Within PBEsol, the W-Pd-Ni compound WPdNi6 (No. 123) (remark: without LO-TO splitting) is found to have a highest zone-center phonon frequency of 276 cm⁻¹.

A sheet of PtO2 (on the lattice of SnO2) was studied in HSE06@PBE, where its ionization potential equals 7.95 eV.

Within PBEsol, Ir2PbB2 (iridium lead boride) (No. 139) (lattice parameters set to Ir2GaB2 values) is found to have a density of states within about 0.2 eV of the Fermi level of 0.366 states/eV per atom.

Within MACE-MPA-0 (machine-learned potential), the Ta-Ru-Cu compound Ta8Ru3Cu (No. 123) is found to have a volume of 16.5 Å³ per atom.

Within r2SCAN, YScAu2Si2 (yttrium scandium gold silicide) (No. 156) is found to have a volume of 19.0 Å³ per atom.

Within OFR2, the Fe-Ni-Cu compound FeNi4Cu2 (No. 12) is found to have a density of states within about 0.2 eV of the Fermi level of 0.896 states/eV per atom, a spin polarisation near the Fermi level of -60.21 % and a largest spin moment on one atom of 2.806 μB.

GeH4 (No. 15) was studied in r2SCAN+rVV10, where its median energy of the optical transitions equals 5.482 eV and its energy relative to the P212121 structure equals 160.0 meV/atom.

ordered In0.75Al0.25P0.75As0.25 (No. 156) ((0001) plane strained biaxially by -2.25%, remaining dimensions unchanged) was studied in DD-r2SCANH, where its calculated smallest direct gap equals 1.637 eV.

Within HSE06, MgGa2Te4 (magnesium gallium telluride) (No. 40) is found to have a median energy of the optical transitions of 4.880 eV.

Within PBEsol, Pb4SnS4Te (No. 107) (+1% uniaxial strain parallel to [100]) is found to have an energy relative to the unstrained cell of 0.414 meV/atom and a uniaxial stress, positive in tension of 0.500 GPa.

Experimentally, MnPd (CuAuI type, P4/mmm) at ambient pressure has an ordered moment of 4.4 μB (for Mn, 298 K, neutron diffraction). MnPd (P4/mmm) (at 6 GPa) was studied in HSE06 (remark: not the ground state), where its density of states within about 0.2 eV of the Fermi level equals 0.305 states/eV per atom, its spin polarisation near the Fermi level equals -17.47 % and its largest spin moment on one atom equals 4.421 μB.

the La-Mn compound LaMn2 (No. 227) was studied in SevenNet-l3i5 (machine-learned potential) (remark: not the ground state; without LO-TO splitting), where its highest zone-center phonon frequency equals 155 cm⁻¹.

Within HSE06, Y3AlTe6 (yttrium aluminum telluride) (No. 148) (at a pressure of 4 GPa) is found to have a volume of 29.5 Å³ per atom.

the Nb-Ti compound Nb7Ti (No. 139) was studied in HSE06 (remark: without LO-TO splitting), where its highest zone-center phonon frequency equals 221 cm⁻¹.

Within DSH, C4H5N3O5 (No. 2) ((001) in-plane biaxial strain of -0.75%) is found to have a calculated smallest direct gap of 5.572 eV.

wadsleyite-type Zn2SiO4 ((001) plane strained biaxially by +3%, remaining dimensions unchanged) was studied in rigid-ion Morse (force field), where its energy relative to the unstrained cell equals 20.70 meV/atom and its mean in-plane stress, positive in tension equals 10.38 GPa.